CaMg2Al2 (I4/mmm) | DFT (r2SCAN) | mean Bader charge (Ca) 1.38 e | mean Bader charge (Mg) 1.34 e | mean Bader charge (Al) -2.03 e
cubic Laves phase CaAl2 | DFT (r2SCAN) | mean Bader charge (Ca) 1.27 e | mean Bader charge (Al) -0.63 e
Y3Cu2Ga7 (Cmmm) | DFT (r2SCAN) | mean Bader charge (Y) 1.62 e | mean Bader charge (Cu) -0.69 e | mean Bader charge (Ga) -0.50 e
Th2Al2C3 (Pnnm) | DFT (r2SCAN) | mean Bader charge (Th) 2.07 e | mean Bader charge (Al) 1.62 e | mean Bader charge (C) -2.46 e
Sr6Sn2NSe (Fm-3m) | r2SCAN+rVV10 | mean Bader charge (Sr) 1.35 e | mean Bader charge (Sn) -2.23 e | mean Bader charge (N) -2.04 e | mean Bader charge (Se) -1.57 e
Y2Co2Ge2C (C2/m) | DFT (r2SCAN) | mean Bader charge (Y) 1.72 e | mean Bader charge (Co) -0.14 e | mean Bader charge (Ge) -0.88 e | mean Bader charge (C) -1.39 e
KNaHgBr4 (P2_1/m) | r2SCAN+rVV10 | mean Bader charge (K) 0.86 e | mean Bader charge (Na) 0.89 e | mean Bader charge (Hg) 0.66 e | mean Bader charge (Br) -0.60 e
SrAlGeH (P3m1) | DFT (r2SCAN) | mean Bader charge (Sr) 1.43 e | mean Bader charge (Al) 1.82 e | mean Bader charge (Ge) -2.39 e | mean Bader charge (H) -0.86 e
Ba2PdSi (R3m) | r2SCAN+rVV10 | mean Bader charge (Ba) 0.86 e | mean Bader charge (Pd) -1.02 e | mean Bader charge (Si) -0.70 e
Hf4IrCu (P4/mmm) | DFT (r2SCAN) | mean Bader charge (Hf) 0.83 e | mean Bader charge (Ir) -1.89 e | mean Bader charge (Cu) -1.18 e
Hf4C2BiS (P-6m2) | DFT (r2SCAN) | mean Bader charge (Hf) 1.74 e | mean Bader charge (C) -2.30 e | mean Bader charge (Bi) -0.95 e | mean Bader charge (S) -1.43 e
GdSCl (P21/c) | r2SCAN+rVV10 | mean Bader charge (Gd) 2.00 e | mean Bader charge (S) -1.24 e | mean Bader charge (Cl) -0.75 e
Ti3Mn2Cu (P4/mmm) | DFT (r2SCAN) | mean Bader charge (Ti) 1.10 e | mean Bader charge (Mn) -1.05 e | mean Bader charge (Cu) -1.21 e
SbP3O9 (Cc) | DFT (r2SCAN) | mean Bader charge (Sb) 2.24 e | mean Bader charge (P) 3.88 e | mean Bader charge (O) -1.54 e
RbLiNpBr6 (P-31c) | r2SCAN+U | mean Bader charge (Rb) 0.88 e | mean Bader charge (Li) 0.92 e | mean Bader charge (Np) 2.19 e | mean Bader charge (Br) -0.67 e
TaPt6Cu (P4/mmm) | DFT (r2SCAN) | mean Bader charge (Ta) 1.90 e | mean Bader charge (Pt) -0.39 e | mean Bader charge (Cu) 0.43 e
CsZnUSe3 (Cmcm) | r2SCAN+rVV10 | mean Bader charge (Cs) 0.81 e | mean Bader charge (Zn) 0.72 e | mean Bader charge (U) 1.82 e | mean Bader charge (Se) -1.12 e
La2PdAl10 (I4/mmm) | DFT (r2SCAN) | mean Bader charge (La) 1.36 e | mean Bader charge (Pd) -3.41 e
MnVF4 (P2_1/c) | r2SCAN+U | mean Bader charge (Mn) 1.66 e | mean Bader charge (V) 1.63 e | mean Bader charge (F) -0.82 e
Ba3Mg2In (Cmmm) | DFT (r2SCAN) | mean Bader charge (Ba) 0.98 e | mean Bader charge (Mg) -0.76 e | mean Bader charge (In) -1.42 e
Hf7Co3 (P63mc) | DFT (r2SCAN) | mean Bader charge (Hf) 0.93 e | mean Bader charge (Co) -2.17 e
NbMn2Pt3 (P4/mmm) | DFT (r2SCAN) | mean Bader charge (Nb) 1.19 e | mean Bader charge (Mn) 0.93 e | mean Bader charge (Pt) -1.01 e
Mn2N (C2/m) | DFT (r2SCAN) | mean Bader charge (Mn) 0.79 e | mean Bader charge (N) -1.58 e
Ni21B6Sb2 (Fm-3m) | DFT (r2SCAN) | mean Bader charge (Ni) 0.04 e | mean Bader charge (B) -0.31 e | mean Bader charge (Sb) 0.45 e
AlNS2Cl4 (Pnma) | r2SCAN+rVV10 | mean Bader charge (Al) 2.46 e | mean Bader charge (N) -1.53 e | mean Bader charge (S) 1.14 e | mean Bader charge (Cl) -0.80 e
Ba5Mg19Si12 (P-62m) | DFT (r2SCAN) | mean Bader charge (Ba) 1.19 e | mean Bader charge (Mg) 1.51 e | mean Bader charge (Si) -2.89 e
LiYbPb (P-6m2) | DFT (r2SCAN) | mean Bader charge (Li) 0.84 e | mean Bader charge (Yb) 1.28 e | mean Bader charge (Pb) -2.12 e
NiPdSe4 (P2/m) | r2SCAN+rVV10 | mean Bader charge (Ni) 0.49 e | mean Bader charge (Pd) 0.27 e | mean Bader charge (Se) -0.19 e
K2LiPdF6 (I4/mmm) | DFT (r2SCAN) | mean Bader charge (K) 0.90 e | mean Bader charge (Li) 0.92 e | mean Bader charge (Pd) 1.58 e | mean Bader charge (F) -0.72 e
LuFe4Ge2 (P42/mnm) | DFT (r2SCAN) | mean Bader charge (Lu) 1.61 e | mean Bader charge (Fe) 0.06 e | mean Bader charge (Ge) -0.92 e
V6IrGe (Pm-3) | DFT (r2SCAN) | mean Bader charge (V) 0.64 e | mean Bader charge (Ir) -2.45 e | mean Bader charge (Ge) -1.39 e
ScNi2Ge (P6_3/mmc) | DFT (r2SCAN) | mean Bader charge (Sc) 1.61 e | mean Bader charge (Ni) -0.66 e | mean Bader charge (Ge) -0.30 e